First-principles data

When the gas-phase reaction SbMe2F → SbMe2 + F is calculated with PBE0-D3(BJ), the Sb-F bond distance to the departing ligand in the reactant complex is 1.931 angstrom, the Σ(Wiberg-Mayer bond orders) to the leaving ligand is 0.60, the relaxed bond stiffness (inverse compliance) of the bond being cleaved is 339 N/m, the q_Bader(LG), reactant (LG = leaving group) is -0.74 e and the electronic dissociation energy to frozen fragments is 452 kJ/mol.